We ran ωB97X-D3(BJ) on the gas-phase reaction HfI4 + Si(OOH)(OSiH3)3 → Hf(OOSi(OSiH3)3)I3 + HI (second reactant: a molecular model of a hydroperoxide; surface modeled: silica) and found that its reacting Hf-I bond length in reactant 1 is 2.64 Å, its MBO(Hf–I) for the reacting bond in the first reactant is 1.26, its Hirshfeld charge q_Hf in reactant 1 is 0.39 e, its H–O bond length (reacting bond, second reactant) is 0.97 Å and its Mayer bond order (MBO) of the reactive H–O bond in the second reactant is 0.96.
When the reaction O-H* + MoCl5 → O-MoCl4* + HCl at a full inhibitor layer of tris(dimethylamino)(methyl)silane (bound by SiMe(NMe2)3 + H* → SiC5H15N2* + C2H7N; 1.4 per nm²) on a-SiO<sub>2</sub> with a surface OH coverage of 4.1 per nm² (slab cell with a surface area of 1.45 nm²) is calculated with HSE06-D3(BJ)//r2SCAN+rVV10 (remark: not checked against measurements; from a constrained structure, not a true saddle; its electronic state is in doubt; one patch of a glass that a learned potential made; the adsorbed precursor is ionized, so this holds only at about one per cell; the slab has a lower form), the activation barrier from the adsorbed state is 0.62 eV.
When Sn(OtBu)4 adsorbed on hydroxylated α-Al2O3(0001), with 15.3 bridging OH per nm² (coverage 0.73 per nm², intact) is calculated with ωB97M-V//r2SCAN+rVV10 (remark: not checked against measurements), the E<sub>ads</sub> (negative for stable adsorption) is -1.07 eV.
When the reaction [C5HF6O2]* + Mo(CO)6 → [C5HF6O2]Mo(CO)5* + CO at a full inhibitor layer of hexafluoroacetylacetone (enol) (bound by Hhfac + NH2* → C5HO2F6* + NH3; 1.7 per nm²), less one molecule per cell, on amorphous Si3N4 with 4.3 NH2 and 4.3 NH per nm² (1.16 nm² cell) is calculated with r2SCAN+rVV10 (remark: one patch of a glass that a learned potential made; the slab has a lower form), the net Bader charge of the reacting O atom at the TS is -1.19 e, the net Bader charge of the reacting Mo atom at the TS is 1.44 e and the net Bader charge of the reacting C atom at the TS is 1.17 e.
We ran DFT (r2SCAN) on an O atom (bonded to 3 In and 1 Ga; to 2 In and 1 Ga without the defect; 3.25 Å from the defect) at an O vacancy (charge +2; the missing O was bonded to 2 In and 1 Ga; nearest metals In at 2.6 Å, In at 2.6 Å, Zn at 2.8 Å, In at 2.9 Å and Ga at 3.1 Å) in amorphous InGaZnO4 (cooled at 270 K/ps) (remark: not checked against measurements; a learned potential made the glass; without the cell's charged background, about 0.2 eV higher per unit of positive charge; with the core hole its sign may differ) and found that its initial-state chemical shift of the O 1s binding energy from its mean in the defect-free film is 0.38 eV and its initial-state contribution to the O 1s binding energy shift, referenced to the same atom with no defect present is 0.23 eV.
When MeNH2 adsorbed on Si(100)-(2×1), with one H on each dimer atom (undissociated, 0.85 molecules/nm²) is calculated with rev-vdW-DF2//r2SCAN+rVV10 (remark: not checked against measurements), the E<sub>ads</sub> (negative for stable adsorption) is -0.27 eV.
When the gas-phase dissociative electron attachment e⁻ + Hdmamp → dmamp + H⁻ (parent molecule: 1-dimethylamino-2-methyl-2-propanol, dmamp: 1-dimethylamino-2-methyl-2-propoxyl radical) is calculated with ωB97M-V//ωB97X-D3(BJ) (remark: not checked against measurements), the thermochemical threshold at 0 K is 3.70 eV.
We ran rev-vdW-DF2 on CHC(O)O(ads) → CC(O)O(ads) + H(ads) on the Ru(10-15) surface (remark: not checked against measurements) and found that its ΔE<sub>rxn</sub> (species adsorbed separately) is -0.63 eV.
We ran B2GP-PLYP-D3(BJ)//ωB97X-D3(BJ) on gaseous PtF3⁺ (triplet, cation of: platinum trifluoride) (remark: a ground state's spin is unsure) and found that its ΔE(triplet → singlet) excluding zero-point energy is -0.05 eV.
We ran RPBE + a Boltzmann size-effect model on Os<sub>2</sub>Al<sub>3</sub> intermetallic (I4/mmm, #139) (single-crystalline, specularity parameter p = 0, average over crystal orientations) (remark: not checked against measurements; its bulk resistivity comes from a calculation that missed its lab check) and found that its ρ<sub>film</sub> (5 nm, 295 K) is 47.8 μΩ cm, its ρ<sub>film</sub> (10 nm, 295 K) is 36.3 μΩ cm, its ρ<sub>film</sub> (20 nm, 295 K) is 30.2 μΩ cm and its ρ<sub>film</sub> (50 nm, 295 K) is 26.6 μΩ cm.
When an O vacancy plus 2 extra H atoms near the interface between (001)-oriented bixbyite In<sub>2</sub>O<sub>3</sub> and an amorphous Al<sub>2</sub>O<sub>3</sub> overlayer (depth into In<sub>2</sub>O<sub>3</sub> (bixbyite) from interface 1: 0.0 Å) is calculated with hybrid DFT (HSE06) (remark: one site in one model; the passivant doesn't stay bonded at the defect; its depth differs with its charge), the total spin magnetic moment (q = +4) is 0.00 μ_B.
We ran r2SCAN+rVV10//rev-vdW-DF2 on the reaction CH<sub>3</sub>C* → CH<sub>2</sub>C* + H* on Ru/Si-terminated CsCl-type RuSi(110) (remark: not checked against measurements) and found that its ΔE<sub>rxn</sub> (species adsorbed separately) is 0.00 eV.
We ran PBEsol on HSE06 geometries on a vacancy of O next to a vacancy of Si in HfSiO4 (I41/amd) (charge -3, spin 1/2, about Cs symmetry, nucleus: O with 1 Si at 1.60 Å and 2 Hf at 2.11 to 2.25 Å, 5.74 Å from the atom with the most spin) and found that its isotropic ¹⁷O HFCC is -17.6 MHz, its anisotropic part b of the ¹⁷O hyperfine interaction (A∥ = a<sub>iso</sub> + 2b) is -1.17 MHz, its eQV_zz/h at the ¹⁷O nucleus is -2.52 MHz and its N↑ − N↓ in the atom's Voronoi cell is 0.009 electrons.
We ran RPBE//r2SCAN+rVV10 on the removal of one surface atom as H2O(g) on initially bare bixbyite In2O3(111), after adsorbing 10.1 H per nm² (1.78 nm² cell) (remark: not checked against measurements; a rebuilt layer, which a real surface needn't reach; an upper bound; electrons probably enter the slab's conduction band, so it's sensitive to the cell and method) and found that its energy of removal at the most favourable site found, using surface ligands where any are needed is 0.23 eV.
We ran DFT-PBEsol on a single Pd adatom on W(211) (remark: the same calculation in r2SCAN+rVV10 missed its lab check on metal adatoms) and found that its E<sub>b</sub> of the adatom relative to the free atom (negative = bound) is -5.338 eV.
We ran transition-state theory on rev-vdW-DF2 on an isolated Cl adatom on clean β-Mo<sub>2</sub>N(001) (remark: the same calculation in r2SCAN+rVV10 missed its lab check on barriers) and found that its adatom hop rate per path along the easy diffusion direction at 25 °C is 2.1e+08 s⁻¹, its adatom hop rate per path along the easy diffusion direction at 100 °C is 1.3e+09 s⁻¹, its adatom hop rate per path along the easy diffusion direction at 250 °C is 1e+10 s⁻¹ and its adatom hop rate per path along the easy diffusion direction at 400 °C is 3.3e+10 s⁻¹.